At the r2SCAN with half a core hole level, an O atom (neighbours Ga at 1.85 Å (which has 4 O), Ga at 1.89 Å (5 O), Ga at 2.06 Å (6 O)) in amorphous Ga-Zn oxide (Ga:Zn = 5:1) (defect-free, quenched sample 6, 1 eV broadening, energy scale calibrated to ZnO's measured peak) (remark: such values missed their lab check; a learned potential made the glass) shows an onset of the O K-edge absorption (where the cross-section reaches 0.25 Mb) of 532.60 eV, a centroid of the O K-edge absorption (over 528 to 548 eV) of 539.03 eV, a peak energy of the O K-edge absorption (1st of 4 peaks) of 535.3 eV, a peak energy of the O K-edge absorption (2nd of 4 peaks) of 538.0 eV, a peak energy of the O K-edge absorption (3rd of 4 peaks) of 541.0 eV and a peak energy of the O K-edge absorption (4th of 4 peaks) of 543.2 eV.

According to r2SCAN meta-GGA, an O atom (bonded to 3 Ga; 3.90 Å from the defect) at an O vacancy holding one H (charge -1; as H on metal; the missing O was bonded to 1 In and 2 Ga; nearest metals Ga at 1.4 Å, Ga at 1.6 Å, In at 2.4 Å, Ga at 2.8 Å and Ga at 3.4 Å) in a-InGaO (In:Ga = 1:5) (remark: such values missed their lab check; a learned potential made the glass; metals trap two of the electrons, and in HSE06 such forms are almost never as stable as charge +1) has a quadrupole coupling C_Q of ¹⁷O of 5.04 MHz and a field-gradient asymmetry η of 0.13.

At the r2SCAN meta-GGA level, the N(i)–In(Ga) pair in hexagonal gallium nitride (μ_tot(q = +2) = 1 μB, μ_tot(q = +1) = 2 μB) (remark: the pair isn't bound at some charges; one charge would lose its carrier to a band; such values missed their lab check) shows an effective phonon energy (charge +2, along the +2/+1 configuration coordinate) of 31 meV, a relaxation energy (charge +1, from the geometry of charge +2) of 0.80 eV, a Huang Rhys factor (charge +1, from the geometry of charge +2) of 19, an effective phonon energy (charge +1, along the +2/+1 configuration coordinate) of 38 meV and an emission width at 0 K (electron capture at charge +2) of 0.48 eV.

At the RPBE level, tantalum diffusion along the (11-22)[1-100] symmetric tilt grain boundary in hexagonal close-packed ruthenium (remark: the same calculation in r2SCAN missed its lab check) shows an energy of the substitutional Ta above the most stable state of Ta there of 0.00 eV and an energy of the pair of substitutional Ta and a vacancy on Ru sites above the most stable state of Ta there of 2.01 eV.

At the PW6B95-D3(BJ)//ωB97X-D3(BJ) level, the protonolysis reaction WO(OH)2Cl2(g) + H2O(g) → WO(OH)3Cl(g) + HCl(g) (remark: the same calculation in ωB97M-V missed its lab check on activation energies; the saddle lies below the separated products) shows an activation enthalpy at 298 K (from separated reactants, singlet path) of 4.9 kJ/mol.

According to dielectric-dependent r2SCAN hybrid on r2SCAN geometries, substitutional F on the C site at the Si core of the Lomer edge dislocation in silicon carbide (SiC) (F-43m) (Burgers vector 1/2⟨110⟩, line along ⟨110⟩, glide plane (001), core structure: 5/7 ring, one defect per 12.3 Å of line) (remark: the same calculation in r2SCAN missed its lab check in Si; the crystal between the cell's cores is strongly sheared) has a binding energy to the dislocation (positive if they attract, Fermi level at mid-gap, charge +1 at the core and +2 in the bulk) of 3.41 eV.

At the DFT (PBEsol) level, Si on Hf's site in a stack of monoclinic HfO2(001) between TaC(001) electrodes (3.2 Å from the electrode's outer plane at interface 1, in the monoclinic HfO2, at a site bonded to 1 C + 5 O, 7.5×10¹³ per cm²) (remark: one site in one model; the defect moves or rebonds away from this site; includes another atom's leaving its site) shows a number of Bader electrons that the electrode gains from the defect of -0.60 and a Bader charge of the Si atom of 1.99 e.

According to r2SCAN meta-GGA, the V_N–I complex in hafnium nitride (HfN) (Fm-3m) (I adjacent to 6 Hf and 12 N, including the cost of creating the N vacancy, relative to gas-phase I2 and pure nitrogen) (remark: not checked against measurements; the small cell strains the trapped impurity, raising its energy) has a solution energy (without zero-point energy) of 11.82 eV and a solution energy (with zero-point energy) of 11.85 eV.

At the r2SCAN on r2SCAN+rVV10 geometries level, an N atom (in C9H23HfN3; bonded to 2 C and Hf) of the adsorbed product of the step O-Hf(NEtMe)3* + O → O-Hf(NEtMe)2(NMeCHMe)* + OH (earlier: Hf(NEtMe)4 binds at O-H and loses NEtMe as HNEtMe) on hydroxylated m-HfO2(-111) slab with 2.3 singly coordinated and 2.3 bridge-bonded OH groups per nm² of surface (adsorbed at a surface density of 0.76 × 10¹⁴ per cm²) (remark: the product may have lower forms) shows a Bader charge of N (ground state) of -1.35 e, a Bader charge of N (with the core hole, counting its charge) of -1.24 e and an adsorbate's gain of Bader electrons with the core hole (which overstates the charge transfer) of 0.21.

At the r2SCAN meta-GGA level, AlAs (space group F-43m) doped with 3.4×10²⁰ cm⁻³ Si occupying 1.56% of the Al sublattice (periodic charge-neutral doping, pristine r2SCAN lattice constants, SOC not included) (remark: not checked against measurements) shows a band velocity relative to the undoped band's (corrected for the array's band folding, at the Fermi surface) of 0.95, a spectral weight kept by the unfolded band (at the Fermi surface) of 91 %, a share of the band on Si (at the Fermi surface) of 6.4 % and a share of the band on the replaced atom before doping (at the Fermi surface) of 0.9 %.

At the r2SCAN+rVV10//rev-vdW-DF2 level, the reaction CHCHCCH(O)CH2CH2CCH* + O* → CHCHCCH(O)CH2CH2CC* + OH* on the Rh(100) surface (remark: not checked against measurements) shows a reaction energy (each species adsorbed separately) of -0.10 eV.

According to HSE06 on r2SCAN geometries, a Zn atom (bonded to 4 O and 1 H; to 4 O without the defect; 2.04 Å from the defect) at an O vacancy holding two H (charge 0; as two H on metals; the missing O was bonded to 1 Ga and 3 Zn; nearest metals Zn at 1.6 Å, Ga at 2.0 Å, Zn at 2.2 Å, Zn at 2.3 Å and Ga at 3.3 Å) in a-GaZnO (Ga:Zn = 1:5) (remark: such values missed their lab check; a learned potential made the glass) has a quadrupole coupling C_Q of ⁶⁷Zn of 23.6 MHz.

At the r2SCAN+rVV10//rev-vdW-DF2 level, C2H5 adsorbed on the θ-phase CuAl2 (101) surface, Al/Cu-terminated (A = 1.41 nm²) (remark: not checked against measurements; the surface itself rearranges; may be far too high, as forms that rebuild the surface were set aside) shows a mean formation energy per adsorbate (8.5 per nm², against CH4(g) and H2(g)) of 1.63 eV.

At the transition-state theory on PBEsol with r2SCAN+rVV10's prefactor level, F/Mo(211) (single adatom) (remark: the same calculation in r2SCAN+rVV10 missed its lab check on barriers) shows a rate per path of hopping in the second easiest direction (25 °C) of 2.3e-06 s⁻¹, a rate per path of hopping in the second easiest direction (100 °C) of 0.012 s⁻¹, a rate per path of hopping in the second easiest direction (250 °C) of 220 s⁻¹ and a rate per path of hopping in the second easiest direction (400 °C) of 50000 s⁻¹.

At the DD-RSH-CAM level, Ag on Ti's site in rhombohedral BaTiO3 (R3m) shows a zero phonon line (electron capture at charge -2) of 2.90 eV, a relaxation energy (electron capture at charge -2) of 1.14 eV, a mean phonon energy (electron capture at charge -2) of 80 meV, a lower bound on the Huang Rhys factor (electron capture at charge -2) of 14.2, a classical barrier to nonradiative capture (electron capture at charge -2) of 0.68 eV and an emission peak if radiative (electron capture at charge -2) of 1.76 eV.

According to rev-vdW-DF2, SiClI2* dissociation into SiClI* + I* on ScSi(010) (Sc/Si termination, c < a < b setting) (remark: further bonds break past the saddle) has a Si-I distance in the transition state (breaking bond) of 3.19 Å, a magnitude of the transition state's imaginary frequency (rigid slab) of 12 cm-1, a net Bader charge on the adsorbate in the transition state of -1.26 e and a zero-point correction to the forward barrier of 0.00 eV.

At the RPBE ΔSCF on r2SCAN+rVV10 geometries level, a surface Cu atom (bonded to 8 Cu, and to N of the adsorbate; 0.1 Å above the adsorbate-free surface's top heavy atom; one of 4 alike) beside adsorbed atomic N on bare Cu(100) (coverage 0.99 per nm²) shows a core-level Cu 2p3/2 binding energy (from the Fermi level, calibrated to one measured line) of 932.59 eV and a core-level Cu 2p3/2 binding-energy shift (relative to the substrate's own line) of -0.22 eV.

At the rev-vdW-DF2 level, the reaction Ti(N(CH3)2)2Cl2* → Ti(N(CH3)2)2Cl* + Cl* on Si/Ti-terminated C54-TiSi2(131) (axes a < b < c) (remark: this method puts whole depositions too far uphill) shows a reaction energy (each species adsorbed separately) of -0.90 eV.

At the r2SCAN+rVV10 level, the reaction Ta(NMe2)5 → Ta(NMe2)4* + NMe2* (dissociative adsorption) on bare, siloxane-bridged (0001) surface of α-quartz SiO2 (simulation cell of area 1.44 nm²) (remark: not checked against measurements) shows an adsorption energy before reaction (negative if bound) of -0.68 eV.

At the r2SCAN meta-GGA level, niobium trialuminide (NbAl3) (I4/mmm) (D0₂₂ structure, uniaxial strain normal to (110), lateral dimensions fixed) shows an in-plane normal stress (along [001], at the highest stress, positive in tension) of 7.48 GPa, an in-plane normal stress (perpendicular to [001] in the plane, at the highest stress, positive in tension) of 5.18 GPa, a shortest Nb-Al distance (among the unstrained crystal's neighbours, at the highest stress) of 2.71 Å, a longest Nb-Al distance (among the unstrained crystal's neighbours, at the highest stress) of 3.28 Å, a shortest Al-Al distance (among the unstrained crystal's neighbours, at the highest stress) of 2.71 Å and a longest Al-Al distance (among the unstrained crystal's neighbours, at the highest stress) of 3.28 Å.

At the r2SCAN on r2SCAN+rVV10 geometries level, a surface Ta atom (bonded to H and 10 Ta, and to C and Pt of the adsorbate; 0.2 Å above the adsorbate-free surface's top heavy atom) beside reacted Pt(MeCp)Me3 (split into C8H13Pt (on Ta) and CH3 (on Ta)) on clean Ta(110) surface (adsorbed at a surface density of 0.81 × 10¹⁴ per cm²) (remark: other products may be lower) shows a Bader charge of Ta (ground state) of 0.41 e and a Bader charge of Ta (with the core hole, counting its charge) of -0.28 e.

According to r2SCAN+rVV10, the reaction WF6 → WF5* + F* (dissociative adsorption) on bare Cu2O(111) (1.24 nm² cell) (remark: includes a rearrangement of the surface; other bonds change too) has a zero-point correction to the adsorption energy before reaction of 0.01 eV.

At the r2SCAN ΔSCF level, an O atom (bonded to 3 W at 2.08 to 2.29 Å and 1 Zr at 2.22 Å; 1.4 Å from the defect's centre; 0.3 Å outside the electrode's outer plane that the polarization points towards) at a W vacancy (in the electrode's outer plane that the polarization points towards) in a stack of orthorhombic Hf0.5Zr0.5O2 between W(001) electrodes with 6.0 more O per nm² (remark: atoms' shifts narrowly missed their lab check; one small model of the interface; the stack has a lower, rebuilt form; includes a wider rearrangement of the stack; atoms move off their sites) shows a core-level O 1s binding-energy shift (relative to the same atom without the defect) of -0.62 eV.

According to r2SCAN meta-GGA, an O atom (bonded to 3 In and 1 Ga; 3.14 Å from the defect) at interstitial H (charge -1; as a hydroxyl; nearest metals In at 2.5 Å, Ga at 2.6 Å, In at 2.6 Å, In at 2.7 Å and In at 3.3 Å) in a-InGaO (In:Ga = 2:1) (remark: not checked against measurements; a learned potential made the glass; metals trap two of the electrons, and in HSE06 such forms are almost never as stable as charge +1; without the cell's charged background, about 0.2 eV higher per unit of positive charge; with the core hole its sign may differ) has an initial-state O 1s binding-energy shift (relative to its element's mean in the defect-free film) of 0.04 eV and an initial-state O 1s binding-energy shift (relative to the same atom without the defect) of -0.43 eV.

At the PW6B95-D3(BJ)//ωB97X-D3(BJ) level, the gas-phase protolysis Al(CH3)(OH)Cl + H2O → Al(OH)2Cl + CH4 (remark: the same calculation in ωB97M-V missed its lab check on activation energies) shows an activation enthalpy at 298 K (from separated reactants, singlet path) of -5.4 kJ/mol.

According to rev-vdW-DF2, TiF4 adsorbed on Al-terminated Al3Ti(110) precovered with 17.9 Ti per nm² (A = 1.4 nm²) (remark: the surface itself rearranges; the program warned about an electronic state; the layer rearranges into a lower form than its reference; it may split as it lands) has a work function change on adsorption of 0.12 eV and a highest harmonic wavenumber of the adsorbate of 390 cm-1.

At the HSE06 on r2SCAN geometries level, an O atom (bonded to 1 In, 2 Ga and 1 Zn; 2.75 Å from the defect) at interstitial H (charge -1; as H on metal; nearest metals In at 1.7 Å, Ga at 2.5 Å, Ga at 3.1 Å, Ga at 3.1 Å and In at 3.2 Å) in amorphous In-Ga-Zn oxide (In:Ga:Zn = 1:2:1) (remark: such values missed their lab check; a learned potential made the glass; usually not the lowest form at this charge) shows a quadrupole coupling C_Q of ¹⁷O of 4.85 MHz.

At the r2SCAN-D4//ωB97X-D3(BJ) level, the reactant complex of the gas-phase ligand exchange PtCl2(CO)2 + In(CH3)3 → Pt(CH3)Cl(CO)2 + In(CH3)2Cl (singlet) (remark: not checked against measurements) shows an enthalpy at 298 K relative to the separated reactants of -32.2 kJ/mol.

At the rev-vdW-DF2 level, Al(CH3)2 adsorbed on Al/Co-terminated CoAl(110) precovered with 3.3 PF3 per nm² (0.91 nm² cell) (remark: an adsorbed state may be short-lived) shows a shortest bond from adsorbate Al to surface Co of 2.32 Å, a shortest bond from adsorbate Al to surface Al of 3.04 Å, a longest Al-C bond length within the adsorbate of 2.00 Å and a longest C-H bond length within the adsorbate of 1.13 Å.

According to r2SCAN ΔSCF on HSE06 geometries, a Ge atom (bonded to 2 Si at 2.42 Å and 1 Ge at 2.52 Å; 2.1 Å from the defect's centre; 0.8 Å into the Si0.5Ge0.5 from the interface) at a Ge vacancy (charge -1; spin moment 1 μB; 2.1 Å into the Si0.5Ge0.5 from the interface) in a stack of coherent epitaxial Si0.5Ge0.5 film on Si(001) (remark: atoms' shifts narrowly missed their lab check; one small model of the interface; the mean of any spin-split line) has a core-level Ge 2p binding-energy shift (relative to the same atom without the defect) of -0.84 eV.

At the r2SCAN+rVV10 with PBEsol's Born charges and ε∞ level, rutile-phase TiO2 containing 1 Sb in place of Ti and 1 N in place of O per 16 formula units (lowest-energy configuration found, zero stress, Fmm2, ideal rutile axes a ≤ b, single domain at 0 K, clamped strain) (remark: this method missed its lab check; functionals disagree on whether it's polar; the cell is polar, so this may be a frozen ferroelectric's response; undoped rutile TiO2 comes out much too soft) shows a permittivity between fields of ±1 MV/cm (along c) of 259, a polarization induced by 1 MV/cm (along c) of 22.87 μC/cm² and an energy density stored at 1 MV/cm (along c) of 8.31 J/cm³.

At the HSE06 hybrid DFT level, a near-interface V_O–S defect in the Al2O3/GaN(0001) stack (Al2O3/GaN interface #1 (Ga-polar, (0001)), 0.8 Å on the amorphous Al2O3 side) (remark: one site in one model; includes a wider rearrangement of the stack; this method missed its lab check) shows a transition level above valence band of GaN (+2/0) of 0.71 eV.